DFT results

Crystal  Symmetry  Functional  Computed E_gap [eV]
rhombohedral barium magnesium vanadium oxide Ba₂MgV₂O₈  R-3m  DD-r²SCANH  6.54